Calculations on the reaction MoOI3* → MoOI2* + I* on Mo(110) precovered with 14.3 Si per nm² (1.12 nm² cell) with rev-vdW-DF2 (remark: this method missed its lab check on clean surfaces' barriers; the surface itself rearranges) yield an Ea of the reverse step, with the products adsorbed apart as the reference of 0.54 eV.